Simulation summary

We ran PBEsol on AgAl3 (space group C2/m) and found that its volume is 16.3 Å³ per atom.

We ran EAM (force field) on Fe1 Mo2 Ni2 (space group C2/m) (remark: not the ground state) and found that its volume is 13.3 Å³ per atom.